At the rev-vdW-DF2 level, the adsorbed CH₃CCH₂ species on the N-terminated (101̄1) facet of ε-phase TaN shows a shortest C–Ta bond length between adsorbate and surface of 2.20 Å, a shortest H–Ta bond length between adsorbate and surface of 2.09 Å, a maximum C–H bond distance in the adsorbate of 1.16 Å and a longest intra-adsorbate C-C bond length of 1.52 Å.